DFT results

B3LYP-D4/C-PCM gives the second intermediate in the aqueous cleavage of the Si-N bond of Si(NH2)3-N(SiH3)2 (a cluster model of silicon nitride) by H2PO4⁻ (3 further explicit waters, etchant at 1 mol/L, associative path; at this point: adduct) a length of the Si–N bond to the leaving group of 2.070 Å, a length of the new Si-O bond of 1.670 Å and a ∠(new ligand–central atom–leaving group) of 89 degrees. DFT (PBEsol) gives [1-210] symmetric tilt grain boundary with (10-15) boundary plane in hcp Os (remark: not checked against measurements) an ideal work of separation of 5.50 J m-2. r²SCAN+rVV10 gives the reaction [C6H6N]* + Mo(C6H6)2 → [C6H6N]Mo(C6H6)* + C6H6 at a full inhibitor layer of aniline (bound by aniline + OH* → C6H6N* + H2O; 4.5 per nm²) on a-Al2O3 with an OH site density of 7.2 sites/nm² (1.11 nm² supercell) (remark: not checked against measurements; a higher saddle may lie on the way; a structure isn't fully relaxed; from a constrained structure, not a true saddle; one patch of a glass that a learned potential made; the slab has a lower form) a ΔE‡ relative to the separated reactants of 4.86 eV. scalar-relativistic CCSD(T) predicts that an isolated pair of neutral Cr and Zn atoms (lowest electronic state found, head-on collision, by centre-of-mass energy) (remark: not checked against measurements) has a closest-approach distance at 1 eV of 2.049 Å, a closest-approach distance at 3 eV of 1.828 Å, a closest-approach distance at 10 eV of 1.535 Å, a closest-approach distance at 100 eV of 0.974 Å, a closest-approach distance at 300 eV of 0.735 Å and a closest-approach distance at 1000 eV of 0.525 Å.